Calculated properties

Within HSE06 on r2SCAN geometries, substitutional Sb on the As site at the As core of the undissociated 60° dislocation in gallium arsenide [F-43m, no. 216] (Burgers vector 1/2⟨110⟩, line along ⟨110⟩, glide plane (111), core structure: glide set, with a 5/7 ring and a single period, one defect per 16.0 Å of line) (remark: the same calculation in r2SCAN missed its lab check in Si) is found to have a binding energy to the dislocation (positive = attractive) at a Fermi level 0.17 eV above the VBM of 0.87 eV and a binding energy to the dislocation (positive = attractive) at a Fermi level 1.08 eV above the VBM of 0.38 eV.
Substitutional C on the Si site at the C core of the 30° Shockley partial on the basal plane in silicon carbide [P6_3mc, no. 186] (4H polytype, Burgers vector 1/3⟨1-100⟩, line along ⟨11-20⟩, glide plane (0001), core structure: glide set, with its core atoms paired along the line, one defect per 12.3 Å of line) was studied in dielectric-dependent r2SCAN hybrid on r2SCAN geometries (remark: the same calculation in r2SCAN missed its lab check in Si), where its E_b to the dislocation (q = 0, E_b > 0 attractive) equals 0.67 eV.
Within HSE06 on r2SCAN geometries, Cd_Si at a 60-degree perfect dislocation in silicon [Fd-3m, no. 227] (Burgers vector 1/2⟨110⟩, line along ⟨110⟩, glide plane (111), core structure: glide set, with a 5/7 ring and its core atoms paired along the line, one defect per 15.4 Å of line) (remark: the same calculation in r2SCAN missed its lab check) is found to have a binding energy to the dislocation (positive = attractive) at a Fermi level 0.23 eV above the VBM of 1.36 eV and a binding energy to the dislocation (positive = attractive) at a Fermi level 0.73 eV above the VBM of 1.55 eV.